When NiAl (space group Pm-3m) (in biaxial tension in (100), equal strains in the plane, free along its normal) is calculated with r2SCAN (remark: past the first instability in r2SCAN), the strain energy (at 20% biaxial strain) is 535.4 meV/atom, the strain energy (at 22% biaxial strain) is 631.1 meV/atom, the strain energy (at 24% biaxial strain) is 729.4 meV/atom, the strain energy (at 26% biaxial strain) is 828.9 meV/atom and the strain energy (at 28% biaxial strain) is 928.3 meV/atom. We ran r2SCAN on an ordered alloy formed by replacing 1 out of every 16 Si atoms with Pb in silicon (Si) (space group Fd-3m) (electrically neutral F-43m cell of Si15Pb, tensile test along [111], fully relaxed apart from the imposed strain) and found that its strain energy (at 1% tensile strain) is 1.1 meV/atom, its strain energy (at 2.5% tensile strain) is 7.0 meV/atom, its strain energy (at 5% tensile strain) is 27.2 meV/atom, its strain energy (at 7.5% tensile strain) is 59.2 meV/atom, its strain energy (at 10% tensile strain) is 101.3 meV/atom and its strain energy (at 12.5% tensile strain) is 151.3 meV/atom. We ran r2SCAN on silica (SiO2) (space group P3121) (α-quartz type, equibiaxial tensile strain in the (0001) plane, relaxed along the plane normal) and found that its strain energy (at 6.2% biaxial strain) is 24.6 meV/atom, its strain energy (at 6.5% biaxial strain) is 26.7 meV/atom, its strain energy (at 7% biaxial strain) is 31.3 meV/atom, its strain energy (at 8% biaxial strain) is 42.3 meV/atom, its strain energy (at 10% biaxial strain) is 71.3 meV/atom and its strain energy (at 12% biaxial strain) is 109.1 meV/atom. We ran r2SCAN on an ordered alloy formed by replacing 1 out of every 4 In atoms with Ga in indium phosphide (InP) (space group F-43m) (In3GaP4 (P-43m), uncharged cell, pure shear stress on (111) along [11-2], other stresses zero) and found that its strain energy (at 42% shear strain) is 245.8 meV/atom and its strain energy (at 45.5% shear strain) is 273.2 meV/atom. We ran r2SCAN on NiSi (space group Pnma) (MnP-type structure, axes b < a < c, in tension along [001], other stresses relaxed) and found that its strain energy (at 14% tensile strain) is 82.0 meV/atom, its strain energy (at 15% tensile strain) is 92.3 meV/atom, its strain energy (at 15.3% tensile strain) is 95.3 meV/atom, its strain energy (at 15.6% tensile strain) is 98.3 meV/atom, its strain energy (at 16.2% tensile strain) is 104.3 meV/atom and its strain energy (at 17.5% tensile strain) is 106.5 meV/atom. We ran r2SCAN on an ordered alloy formed by replacing 1 out of every 8 Al atoms with C in aluminum nitride (AlN) (space group P63mc) (wurtzite, charge-neutral Al7CN8 supercell, space group P3m1, uniaxial tension along [0001], other stress components relaxed) (remark: run without spin, though a magnetic state lies lower at the highest stress; past the peak, where the crystal may have given way) and found that its strain energy (at 8.8% tensile strain) is 61.4 meV/atom. We ran r2SCAN on niobium nitride (NbN) (space group Fm-3m) (under (110)[1-10] shear, all other stress components relaxed) (remark: in r2SCAN the structure is unstable, or nearly so, even before it's strained) and found that its strain energy (at 21% shear strain) is 264.0 meV/atom. When ZrB2 (space group P6/mmm) (AlB2-type structure, in shear on (10-10) along [0001], other stresses relaxed) is calculated with r2SCAN, the strain energy (at 1.4% shear strain) is 1.6 meV/atom, the strain energy (at 3.5% shear strain) is 10.1 meV/atom, the strain energy (at 7% shear strain) is 39.9 meV/atom, the strain energy (at 10.5% shear strain) is 88.5 meV/atom, the strain energy (at 14% shear strain) is 154.3 meV/atom and the strain energy (at 17.5% shear strain) is 235.0 meV/atom. We ran r2SCAN on Nb (space group Im-3m) (in shear on (112) along [-1-11], other stresses relaxed) and found that its strain energy (at 1.4% shear strain) is 0.2 meV/atom. When Si3N4 (space group P63/m) (β-Si3N4-type structure, in tension along [0001], other stresses relaxed) is calculated with r2SCAN, the strain energy (at 26.9% tensile strain) is 683.7 meV/atom. We ran r2SCAN on an ordered alloy formed by replacing 1 out of every 8 Ga atoms with Mg in gallium arsenide (GaAs) (space group F-43m) (electrically neutral F-43m cell of Ga7MgAs8, tensile test along [111], fully relaxed apart from the imposed strain) and found that its strain energy (at 1% tensile strain) is 0.7 meV/atom, its strain energy (at 2.5% tensile strain) is 4.4 meV/atom, its strain energy (at 5% tensile strain) is 17.3 meV/atom, its strain energy (at 7.5% tensile strain) is 38.5 meV/atom, its strain energy (at 10% tensile strain) is 67.5 meV/atom and its strain energy (at 12.5% tensile strain) is 102.8 meV/atom. When tantalum nitride (TaN) (space group P-6m2) (WC prototype, fully relaxed shear in the (10-11)[-12-10] slip system) is calculated with r2SCAN, the strain energy (at 21% shear strain) is 291.7 meV/atom. When an ordered alloy with Si on 1 of 2 Ge sites in Ge (space group Fd-3m) (neutral GeSi cell of symmetry F-43m, in tension along [111], other stresses relaxed) is calculated with r2SCAN, the strain energy (at 15% tensile strain) is 207.5 meV/atom, the strain energy (at 17.5% tensile strain) is 265.1 meV/atom, the strain energy (at 20% tensile strain) is 323.2 meV/atom and the strain energy (at 22.5% tensile strain) is 379.0 meV/atom. When Fe (space group Im-3m) (in shear on (112) along [-1-11], other stresses relaxed) is calculated with PBEsol, the strain energy (at 19% shear strain) is 75.6 meV/atom, the strain energy (at 21% shear strain) is 87.6 meV/atom and the strain energy (at 24.5% shear strain) is 107.3 meV/atom. When copper (Cu) (space group Fm-3m) (under (110)[001] shear, all other stress components relaxed) is calculated with r2SCAN (remark: past the first instability in r2SCAN), the strain energy (at 21% shear strain) is 126.1 meV/atom, the strain energy (at 24.5% shear strain) is 162.5 meV/atom, the strain energy (at 26.4% shear strain) is 181.5 meV/atom, the strain energy (at 28% shear strain) is 197.2 meV/atom, the strain energy (at 29.8% shear strain) is 212.9 meV/atom and the strain energy (at 31.5% shear strain) is 227.6 meV/atom. We ran r2SCAN on silicon carbide (SiC) (space group P63mc) (polytype 4H, laterally constrained uniaxial deformation normal to (10-10)) and found that its strain energy (at 16.8% tensile strain) is 354.9 meV/atom, its strain energy (at 18% tensile strain) is 396.6 meV/atom, its strain energy (at 19.5% tensile strain) is 445.9 meV/atom and its strain energy (at 21% tensile strain) is 491.8 meV/atom.